Simulation summary

compound; space group; method; calculated Eg [eV]
UKSbO6; Ima2, orthorhombic; HSE; 3.40
Eu2RbCl6; P-31m, trigonal; HSE; 0.00
Sc5BiTe4; Immm, orthorhombic; r2SCAN+rVV10; 0.00
GaZn5Ca2; Cmcm, orthorhombic; r²SCAN; 0.00